Simulation summary

Within PBEsol, Cu₂HgBr₃I (space group P1) is found to have a mean electron effective mass of 0.15 electron masses.

KYSeS (space group C2/m) was studied in LDA (remark: doubtful), where its mean electron effective mass equals 0.61 electron masses.

Within PBEsol, Cd₂PbS₂Te (space group P3m1) is found to have a mean electron effective mass of 0.25 electron masses.

the barium calcium bismuth fluoride BaCaBiF (space group P4/nmm) was studied in r²SCAN, where its mean electron effective mass equals 0.70 electron masses.